{"formula": "In2Te", "sg": "R-3m", "case": "at 6 GPa", "xc": "r²SCAN", "near-Fermi-level density of states (DOS, window half-width ≈ 0.2 eV) [states/eV per atom]": 0.306}